compound  space group  case  functional  lattice parameter along the a axis [Å]  unit cell dimension c [Å]  avg. dopant–NN distance (12 neighbors) [Å]  relative change in volume per atom [%]
ScZn2Ga  P4/mmm, tetragonal  In replacing Ga, 1 in 8  r2SCAN  4.029  4.108  2.917  1.462